First-principles data

| Formula | Space group | Case | Theory | Remark | log10 of the equilibrium association constant K = [XY]/([X][Y]) in dilute solution at 100 °C (pair and free-solute concentrations per host atom) | log10 of the equilibrium association constant K = [XY]/([X][Y]) in dilute solution at 400 °C (pair and free-solute concentrations per host atom) |
|---|---|---|---|---|---|---|
| Cu | #225 | pair of carbon interstitials, 108 atoms in the defect-free supercell | PBEsol on rescaled r2SCAN geometries | not checked against measurements; may not be converged with the k-mesh; only an order of magnitude, with no vibrational entropy | 2.2 | 1.6 |